DFT results

Within r2SCAN meta-GGA, intermetallic Ti5Re3OsPd in Pm, no. 6 is found to have an atomic volume of 15.0 Å³ per atom.
Nb4SiC3 MAX phase was studied in r2SCAN meta-GGA, where its atomic volume equals 12.6 Å³ per atom.